DFT results

MoO3 (molybdenum trioxide) (P212121) was studied in DFT (r2SCAN), where its compression modulus equals 39 GPa.
Within r2SCAN+rVV10, GeKS3Y (P21/m) is found to have a compression modulus of 33 GPa.
Li3Ga4Se8 (P-4) was studied in r2SCAN+rVV10, where its compression modulus equals 33 GPa.
LiMgAlO3 (P3112) was studied in DFT (r2SCAN), where its compression modulus equals 168 GPa.
AlLiN4Si2 (Pmn21) was studied in DFT (r2SCAN), where its compression modulus equals 191 GPa.
Within DFT (r2SCAN), AsCsPPa (R-3m) is found to have a compression modulus of 44 GPa.
Within r2SCAN+U+rVV10, NaVO3 (sodium metavanadate) (Cmcm) is found to have a compression modulus of 59 GPa.
Within r2SCAN+rVV10, Cd5Hg5S8Te2 (C2) is found to have a compression modulus of 57 GPa.
BaFMgSb (P4/nmm) was studied in r2SCAN+rVV10, where its compression modulus equals 44 GPa.
K4PtIn2 (P-3m1) was studied in r2SCAN+rVV10, where its compression modulus equals 9 GPa.
Within DFT (r2SCAN), Al3BN4 (Pmn21) is found to have a compression modulus of 241 GPa.
Within DFT (r2SCAN), Mg3NZn (Pm-3m) is found to have a compression modulus of 79 GPa.
Within DFT (r2SCAN), Ru2AlSi (P4/mmm) is found to have a compression modulus of 253 GPa.
Within DFT (r2SCAN), Ga3Si5Te8Zr8 (Pm) is found to have a compression modulus of 40 GPa.
Ni12SbSi3 (Im-3m) was studied in DFT-PBEsol, where its compression modulus equals 227 GPa.
Hf3N (P6322) was studied in DFT (r2SCAN), where its compression modulus equals 163 GPa.